At the DFT-r2SCAN level, BaTa2O3(AsO4)2 (space group R32) shows an ε$_{elec}$ from r2SCAN of 3.67.
According to DFT-r2SCAN, K$_{2}$ZnSiO$_{4}$ (space group No. 82) has an ε$_{elec}$ from r2SCAN of 2.73.
According to DFT-r2SCAN, BaBr$_{2}$·2H$_{2}$O (space group No. 15) has an ε$_{elec}$ from r2SCAN of 3.01.
At the DFT-r2SCAN level, Ag$_{3}$Mg$_{2}$TaO$_{6}$ (space group No. 182) shows an ε$_{elec}$ from r2SCAN of 5.39.
According to DFT-r2SCAN, cesium silver bismuth chloride double perovskite has an ε$_{elec}$ from r2SCAN of 3.91.
According to DFT-r2SCAN, LiAl3B2O8 (space group P21/c) has an ε$_{elec}$ from r2SCAN of 2.95.